r2SCAN run on Al3BP4 (#8) finished: average distance d_avg from B to the 4 nearest atoms = 2.111 Å, average distance d_avg from Al to the 4 nearest atoms = 2.340 Å
r2SCAN run on In2GaB2As5 (#8) finished: average distance d_avg from B to the 4 nearest atoms = 2.195 Å, average distance d_avg from In to the 4 nearest atoms = 2.574 Å
r2SCAN run on AlB3P4 (#8) finished: average distance d_avg from B to the 4 nearest atoms = 2.030 Å, average distance d_avg from Al to the 4 nearest atoms = 2.236 Å
r2SCAN run on AlGa2BSb3As (Pm) finished: average distance d_avg from B to the 4 nearest atoms = 2.321 Å, average distance d_avg from Ga to the 4 nearest atoms = 2.603 Å
rVV10 run on MgAlBF8 (Cm) finished: average distance d_avg from B to the 4 nearest atoms = 1.423 Å, average distance d_avg from Al to the 4 nearest atoms = 1.692 Å